Task: estimate the MACE-MPA-0 (machine-learned potential) result for BaGeOsO6 (P312).
Answer: shear modulus (VRH average) 32.99 GPa, Young's modulus E in the Hill approximation 87.61 GPa, elastic constant C11 170.5 GPa, elastic constant C12 80.52 GPa, elastic constant C13 49.70 GPa and elastic constant C33 101.9 GPa

Q: What does PET-MAD-S 1.6+D3(BJ) (machine-learned potential) give for In2SrN2 (P6_3/mmc)?
A: The shear modulus (VRH average) is 56.10 GPa, the Young's modulus E in the Hill approximation is 141.1 GPa, the elastic constant C11 is 177.5 GPa, the elastic constant C12 is 49.29 GPa, the elastic constant C13 is 46.82 GPa and the elastic constant C33 is 240.2 GPa.

Task: estimate the DFT-PBEsol result for AlGa3P2As2 (Fmm2).
Answer: shear modulus (VRH average) 46.37 GPa, Young's modulus E in the Hill approximation 116.0 GPa, isotropic Poisson ratio (VRH) 0.251, hardness (Vickers, empirical estimate) 7.001 GPa, speed of sound (longitudinal, polycrystalline) 5.668 km s⁻¹ and transverse wave speed c_T in a polycrystalline solid 3.268 km s⁻¹

Q: What does EAM (force field) give for Fe2Pd5Ni (I4/mmm)?
A: The shear modulus (VRH average) is 55.81 GPa, the Young's modulus E in the Hill approximation is 152.1 GPa, the frequency of the highest optical mode at Γ in the computed cell is 246.3 cm-1, the ΔE_mix vs. Pm-3m Ni3Fe and Pm-3m Pd3Fe is 20.32 meV per atom, the isotropic Poisson ratio (VRH) is 0.363 and the speed of sound (longitudinal, polycrystalline) is 4.929 km s⁻¹.

Task: estimate the SevenNet-l3i5 (machine-learned potential) result for Li2TeF6 (P312).
Answer: shear modulus (VRH average) 6.69 GPa, Young's modulus E in the Hill approximation 18.78 GPa, elastic constant C11 58.49 GPa, elastic constant C12 31.92 GPa, elastic constant C13 20.02 GPa and elastic constant C33 42.13 GPa

Task: estimate the PET-OMat-S (machine-learned potential) result for L12 Ni3Mn.
Answer: shear modulus (VRH average) 90.45 GPa, Young's modulus E in the Hill approximation 232.0 GPa, elastic constant C11 246.6 GPa, elastic constant C12 143.7 GPa, elastic constant C44 131.9 GPa and isotropic Poisson ratio (VRH) 0.283

Task: estimate the Stillinger-Weber (force field) result for Zn7S3Te4 (Imm2).
Answer: shear modulus (VRH average) 32.42 GPa, Young's modulus E in the Hill approximation 86.45 GPa, isotropic Poisson ratio (VRH) 0.333, speed of sound (longitudinal, polycrystalline) 5.033 km s⁻¹, transverse wave speed c_T in a polycrystalline solid 2.516 km s⁻¹ and elastic Debye temperature θ_D 288.8 K

Q: What does SevenNet-0 (machine-learned potential) give for SnSi7Ge8 (P3m1)?
A: The shear modulus (VRH average) is 29.69 GPa, the Young's modulus E in the Hill approximation is 78.39 GPa, the elastic constant C11 is 109.4 GPa, the elastic constant C12 is 52.34 GPa, the elastic constant C13 is 50.09 GPa and the elastic constant C33 is 131.9 GPa.

Task: estimate the SevenNet-0 (machine-learned potential) result for AlInN2 (P4/mmm).
Answer: shear modulus (VRH average) 104.7 GPa, Young's modulus E in the Hill approximation 274.0 GPa, ΔE_mix vs. Fm-3m InN and Fm-3m AlN 291.8 meV per atom, isotropic Poisson ratio (VRH) 0.309, speed of sound (longitudinal, polycrystalline) 7.767 km s⁻¹ and transverse wave speed c_T in a polycrystalline solid 4.085 km s⁻¹

Q: What does DFT-r2SCAN give for IrCoCu2S4 (Pm)?
A: The shear modulus (VRH average) is 33.22 GPa, the Young's modulus E in the Hill approximation is 90.62 GPa, the ΔE_mix vs. P21/m CuIrS2 and P21/m CuCoS2 is 10.36 meV per atom, the isotropic Poisson ratio (VRH) is 0.364, the speed of sound (longitudinal, polycrystalline) is 5.044 km s⁻¹ and the transverse wave speed c_T in a polycrystalline solid is 2.334 km s⁻¹.

Task: estimate the MACE-MPA-0 (machine-learned potential) result for Al4Ga3InN2P6 (Cm).
Answer: shear modulus (VRH average) 33.91 GPa, Young's modulus E in the Hill approximation 89.53 GPa, frequency of the highest optical mode at Γ in the computed cell 523.0 cm-1, ΔE_mix vs. P3m1 In2Al2NP3 and P3m1 Ga2Al2NP3 24.56 meV per atom, isotropic Poisson ratio (VRH) 0.320 and hardness (Vickers, empirical estimate) 5.121 GPa

Task: estimate the SevenNet-0 (machine-learned potential) result for TaTi2Sb (P4/mmm).
Answer: shear modulus (VRH average) 26.43 GPa, Young's modulus E in the Hill approximation 74.02 GPa, elastic constant C11 153.2 GPa, elastic constant C12 106.6 GPa, elastic constant C13 107.0 GPa and elastic constant C33 164.7 GPa